DFT results

- SiH3F (No. 14), +1.5% shear strain between [001] and [010]: r2SCAN+D4 average electron effective mass 0.90 m_e
- Co2Ru2Ni3 (No. 160): DFT-r2SCAN net magnetic moment μ 0.83 μ_B/atom